Compound	Space group	Case	Theory	Remark	Result
monoclinic Ti2Ta2Nb2C3	C2/m, No. 12	-	rSCAN	doubtful: it includes the strain energy of another functional's geometry	formation energy -0.7 eV per atom
La2Zn17	R-3m	-	LDA (VWN)	-	theoretical band gap 0.0 eV
tetragonal Ti3ZnIn2	P4/mmm, No. 123	-	SG4	-	elastic constant C33 154.1 GPa; elastic constant C44 92.41 GPa; Poisson's ratio (Hill average) 0.279; longitudinal speed of sound in a polycrystal 5.213 km/s; transverse speed of sound in a polycrystal 2.887 km/s; elastic Debye temperature 370.3 K
tetragonal Ta2MnPt9	P4/mmm, No. 123	keeping the Zr2MnPt9 lattice	BEEF-vdW	-	density of states within about 0.4 eV of the Fermi level 0.456 states/eV per atom; spin polarisation near the Fermi level -1.85 %; largest spin moment on one atom 4.194 μB
Fe2Co2Si	R-3m	on the lattice of Fe2Co2Al	r2SCAN meta-GGA	-	density of states within about 0.2 eV of the Fermi level 0.470 states/eV per atom; spin polarisation near the Fermi level -26.38 %; largest spin moment on one atom 2.867 μB; orbital moment of the most magnetic element 0.043 μB
rhombohedral Sn3CuAu2	R-3c, No. 167	-	HSE06 hybrid DFT	without LO-TO splitting	highest zone-center phonon frequency 201 cm⁻¹
orthorhombic LiCuAg2Cl4	Fmm2, No. 42	-	r2SCAN meta-GGA	-	theoretical band gap 1.3 eV
tetragonal Zr2Pt2GaBi	I-42d, No. 122	-	r²SCAN+D3(BJ)-ATM	-	lowest optical phonon at the zone centre (negative if imaginary) 83.25 cm⁻¹
monoclinic Cr7Ga3	C2/m, No. 12	-	MACE-MPA-0 (machine-learned potential)	-	formation energy 0.1 eV per atom
monoclinic BeP2	P21/c, No. 14	biaxially strained by +1% in the (010) plane, cell otherwise fixed	CHGNet 0.3.0 (machine-learned potential)	-	energy relative to the unstrained cell 1.663 meV/atom; mean in-plane stress, positive in tension 1.621 GPa
hcp Ta	P63/mmc	-	optB88-vdW	doubtful	lowest optical phonon at the zone centre (negative if imaginary) -64.03 cm⁻¹
orthorhombic Ni4Ru3Al	Pmmm, No. 47	-	DFT (PBEsol)	-	density of states within about 0.2 eV of the Fermi level 1.158 states/eV per atom
VGe2	Fddd	-	SCAN	doubtful: it includes the strain energy of another functional's geometry	formation energy -0.2 eV per atom
rhombohedral SiCl3	R-3, No. 148	-	HSE06+D3	-	mean electron effective mass 1.62 electron masses
rhombohedral Pb3Si4C2Ge5	R3m, No. 160	keeping the Sn3Si4C2Ge5 lattice	TASK	-	density of states within about 0.4 eV of the Fermi level 0.144 states/eV per atom
Cu2ZnGeSTe3	Amm2	at 6 GPa	DFT (PBEsol)	-	density of states within about 0.4 eV of the Fermi level 0.281 states/eV per atom